Zr2NbRh (P4/mmm, No. 123), (110) surface plane, 9.3 Å thick film by PBEsol → work function 4.00 eV
ZnAl (P4/nmm), (100) surface, 12.7 Å film by PBEsol → work function 4.11 eV
OsO2Cl2 (I4/mmm, No. 139), nanosheet, 1L by rVV10 (remark: doubtful) → work function 7.12 eV
TaWMoSi6 (I4mm, No. 107), (110) surface plane, 6.8 Å thick film by PBEsol → work function 4.30 eV
Pt8Ag (I4/mmm, No. 139), (100) surface plane, 20.2 Å thick film by PBEsol → work function 5.60 eV
TaRuGe (P-6m2, No. 187), (11-20) surface plane, 6.4 Å thick film by r2SCAN → work function 4.56 eV
Zr2O, (010) thin film, approx. thickness 8 Å, Hf instead of the outermost Zr by LDA → work function 4.16 eV
MnPt2Sn4 (R-3m, No. 166), (0001) surface plane, 9.1 Å thick film by LDA → work function 4.11 eV
ZrCoGe (Pnma, No. 62), (010) surface plane, 9.7 Å thick film by PBEsol → work function 4.32 eV
BaPd4Ge4 (I4/m, No. 87), (001) surface plane, 9.5 Å thick film by SCAN+rVV10 → work function 4.74 eV
WMoSiGe3 (Cm, No. 8), (010) surface plane, 9.8 Å thick film by r2SCAN → work function 4.84 eV
Ag7Cu2 (C2/m), (100) surface, 8.6 Å film by HSE12s → work function 4.02 eV